DFT results

Task: estimate the PBEsol result for W_Co at the Si-terminated CoSi₂(111)/Ta-terminated WC-type TaN(0001) coincidence interface (1 solute per 0.86 nm², 7:12 surface unit cell match, twist angle 10.9°, TaN strain -2.2% and -2.2%) (remark: not checked against measurements; an idealized interface, with no sites tried inside the TaN).
Answer: segregation energy from its most stable form, off the lattice sites beside an empty Co site, in bulk CoSi2 (negative if bound) (most stable site) -1.72 eV